DFT results

K3CdMn2F9 (space group P-3m1) by r2SCAN+U => occupation n_2p per F atom 5.8, normalized first moment of the occupied F 2p projected density of states about the VBM -4.18 eV
Na2SnH2F8 (space group C2/m) by r2SCAN shifted to the HSE06 gap => n_b(589 nm) 1.38, index of refraction at 589 nm for light polarized 40° from the c-axis 1.38, refractive index at 589 nm in a direction 16° from the a axis 1.41
Cs2GeOS2 (space group C2/m) by r2SCAN+rVV10 shifted to the HSE06 gap => n_b(589 nm) 1.79, index of refraction at 589 nm for light polarized 57° from the c-axis 1.88, refractive index at 589 nm in a direction 17° from the a axis 2.00
KPuSnF6 (space group P3) by r2SCAN+U => enthalpy of formation -3.33 eV per atom
C6H8BrN3O2 (space group P21/c) by r2SCAN+rVV10 => occupation n_2p per C atom 2.8, normalized first moment of the occupied C 2p projected density of states about the VBM -5.06 eV, occupation n_1s per H atom 0.7, normalized first moment of the occupied H 1s projected density of states about the VBM -5.42 eV, occupation n_2p per O atom 4.4, normalized first moment of the occupied O 2p projected density of states about the VBM -3.27 eV
CaAlAs (space group Cmcm) by r2SCAN => volume 24.2 Å³ per atom
TiCoGa2 (space group Cmcm) by r2SCAN => Fermi-level DOS projected onto Ti 3d orbitals (per eV per Ti atom) 0.78, Fermi-level DOS projected onto Co 3d orbitals (per eV per Co atom) 0.75, Fermi-level DOS projected onto Ga 4s orbitals (per eV per Ga atom) 0.012, Fermi-level DOS projected onto Ga 4p orbitals (per eV per Ga atom) 0.15
RaIn2I8 (space group C2/m) by r2SCAN+rVV10 => NN In–I separation 2.72 Å, NN Ra–I separation 3.52 Å
ScGaO3 (space group Pnma) by r2SCAN + SOC => magnitude of the valence-band spin splitting 0.00 meV, VB spin-splitting coefficient α 0.00 eV Å, spin-orbit-induced spin splitting in the conduction band 0.00 meV, conduction band spin splitting parameter α_c 0.00 eV Å
Cs2Ge4O9 (space group P63/m) by r2SCAN => m_h (∥ ab) 8.0 m0, m_h* along c 1.7 m0
Mn2CrVSe6 (space group R3) by r2SCAN => elastic constant C11 123 GPa, elastic constant C12 54.4 GPa, elastic constant C13 58.3 GPa, elastic constant C33 109 GPa, elastic constant C44 37.5 GPa, elastic constant C14 -5.8 GPa
TiPd8Al2 (space group Immm) by r2SCAN => electric field gradient V_zz at Ti 0.59 ×10²¹ V/m², asymmetry parameter of the electric field gradient at Ti 0.05, absolute value of the nuclear quadrupole coupling constant of titanium 3.50 MHz, highest Ti NQR frequency 0.750 MHz, electric field gradient V_zz at Al 0.87 ×10²¹ V/m², asymmetry parameter of the electric field gradient at Al 0.59
Co3NiN (space group Pm-3m) by r2SCAN => σ_abs/V for a small spherical nanoparticle in water at λ = 400–700 nm 16 μm²/μm³, σ_abs/V for a small spherical nanoparticle in water at λ = 700–1350 nm 5.5 μm²/μm³
C8H9BrN2O (space group P21) by r2SCAN+rVV10 shifted to the HSE06 gap => E_onset (direct absorption, α = 1/μm) 5.09 eV, calculated offset of the absorption onset above the band gap 0.42 eV, E_onset (direct absorption, α = 10/μm) 5.14 eV, linear absorption coefficient (direct transitions, 589 nm) 0.00 per μm, limiting efficiency of a 0.5-micrometre-thick solar cell based on the direct absorption spectrum 0.0 %
MnRh5Al4 (space group P4/mmm) by r2SCAN => incompressibility 205 GPa
SnSeS (space group P63mc) by r2SCAN+rVV10 => incompressibility 34 GPa
Hg2Sb3Br (space group C2/c) by r2SCAN+rVV10 => hole band mass in a direction inclined at 10° to [100] 0.16 m0, m_h* along b 0.40 m0, effective hole mass along a direction tilted 10° from the normal to the a–b plane 2.1 m0
Ba2ThIrO6 (space group Fm-3m) by r2SCAN => Fermi-level DOS projected onto Ba 5d orbitals (per eV per Ba atom) 0.067, Fermi-level DOS projected onto Th 6d orbitals (per eV per Th atom) 0.046, Fermi-level DOS projected onto Th 5f orbitals (per eV per Th atom) 0.12, Fermi-level DOS projected onto Ir 5d orbitals (per eV per Ir atom) 2.52, Fermi-level DOS projected onto O 2p orbitals (per eV per O atom) 0.21
La2PtGa3 (space group Pmm2) by r2SCAN => σ_abs/V for a small spherical nanoparticle in water at λ = 400–700 nm 19 μm²/μm³, σ_abs/V for a small spherical nanoparticle in water at λ = 700–1350 nm 7.2 μm²/μm³
Mg3IrAg2 (space group Cmmm) by r2SCAN => Drude plasma energy ħΩ_p 5.47 eV, Fermi-surface rms average of v_F 7.87 ×10⁵ m/s, interconnect figure of merit ρλ 13.9 ×10⁻¹⁶ Ω m², ω_p,min 5.35 eV, max. plasma freq. 5.59 eV, resistivity scaling figure of merit ρλ for the best axis 13.0 ×10⁻¹⁶ Ω m²
ScMg2Sn3 (space group Cmmm) by r2SCAN => elastic constant C44 -0.2 GPa, elastic constant C55 17.7 GPa, elastic constant C66 23.5 GPa
Ti2S3 (space group R-3) by r2SCAN => imaginary dielectric function ε_2 (interband only) at 3 eV 7.2, imaginary dielectric function ε_2 (interband only) at 5 eV 8.5
CdAl4S7 (space group Pmn21) by r2SCAN+rVV10 => mean Bader effective charge Q_B of Cd 0.94 e, mean Bader effective charge Q_B of Al 2.35 e, mean Bader effective charge Q_B of S -1.48 e
HfSbS (space group C2/m) by HSE06 => calculated band gap in the presence of spin-orbit coupling 0.00 eV